DFT results

Formula & Case & Functional & Remark & ¹⁷O quadrupolar coupling constant C_Q [MHz] & Electric field gradient asymmetry parameter \\
\hline
low-density amorphous InGaZnO$_{4}$ (5.24 g/cm³) & O atom (bonded to 1 In, 1 Ga and 1 Zn; 2.63 Å from the defect) at interstitial H (charge +1; as a hydroxyl; nearest metals Ga at 2.4 Å, Zn at 2.5 Å, In at 2.9 Å, Zn at 2.9 Å and Zn at 3.0 Å) & r2SCAN meta-GGA & such values missed their lab check; a learned potential made the glass; includes a lasting rearrangement of the glass; the sign means little, as η is near 1 & -5.16 & 0.92 \\